DFT results

crystal  space group  case  functional  result
Co1 Fe2 Mn1 Ni2  P4mm, tetragonal  (110) face, slab thickness = 3.5 Å  HSEsol  magnetization M 2.36 μB/atom
Ge8 Si1 Sn3  Pmm2, orthorhombic  indium substitutional on tin (In_{Sn}) (next to 2 Si and 2 Sn), 1 out of 12  HSE06 hybrid DFT  substitution energy 0.13 eV
Fe1 Pt5 V2  Cmmm, orthorhombic  -  MACE-MPA-0 (machine-learned potential)  isotropic shear modulus μ (Hill approximation) 121.2 GPa; VRH Young's modulus 312.1 GPa; maximum zone-centre phonon frequency ω_max of the modelled cell 218.9 1/cm; energy relative to the composition-weighted average of VPt3 and VFe3 in their I4/mmm forms -70.55 meV atom⁻¹; isotropic Poisson ratio (VRH) 0.288; isotropic aggregate VP 5.019 km/s
Ca1 In5 Pd1  P4/mmm, tetragonal  tin substitutional on indium (Sn_{In}) (11-fold site), 1 out of 20  vdW-DF3-opt2  density of states within about 0.4 eV of the Fermi energy 0.399 states/eV per atom